formula; space group; system; theory; remark; top zone-centre optical mode [1/cm]
PbSnBa2O6; C2/m, No. 12; uniaxial strain ∥ [100]: +2%, transverse dimensions constant; DFT-r2SCAN; without LO-TO splitting; 667
AlLiNa2I4; I4/mmm, No. 139; -; WC; without LO-TO splitting; 218
LiMgTlF4; I4mm; -; DFT-PBEsol; without LO-TO splitting; 529
AlGa2B2P5; R3m, No. 160; -; DFT-r2SCAN; without LO-TO splitting; 759
defect chalcopyrite Al2CdTe4; I-4, No. 82; -; DFT-PBEsol; without LO-TO splitting; 327
Al; P6/mmm, No. 191; -; EAM (force field); without LO-TO splitting; 240
PbZr3Sr4O12; Im-3m, No. 229; -; MACE-MPA-0 (machine-learned potential); without LO-TO splitting; 755
tetragonal Ru2Ge3; -; under an applied pressure of 12 GPa; DFT-HSE06; without LO-TO splitting; 373
Ni2Nb3Ta; Amm2, No. 38; -1.6% (100) biaxial strain; PET-MAD-S 1.6 (machine-learned potential); without LO-TO splitting; 265
AlKSeTe; I2_12_12_1, No. 24; using the AgAlSeTe cell parameters; DFT-r2SCAN; without LO-TO splitting; 408
AuPtNb2; I4/mmm, No. 139; -; PET-OMat-S (machine-learned potential); without LO-TO splitting; 205
CaMg3; Pm-3m, No. 221; using the Mg3Y cell parameters; DFT-PBEsol; without LO-TO splitting; 246
Mn3VGe2C2; P3m1, No. 156; -; DFT-PBEsol; without LO-TO splitting; 680
Ca3SiO5; P-43m, No. 215; -; BEEF-vdW; without LO-TO splitting; 890
GaCl; Cmcm, No. 63; uniaxial strain ∥ [001]: +1.6%, transverse dimensions constant; PET-OMat-S+D3(BJ) (machine-learned potential); "doubtful: it relaxed to a cell whose proportions differ from the given one's by over 8%; without LO-TO splitting"; 306
PbAl4Co5; P4/mmm, No. 123; -; DFT-HSE06; without LO-TO splitting; 440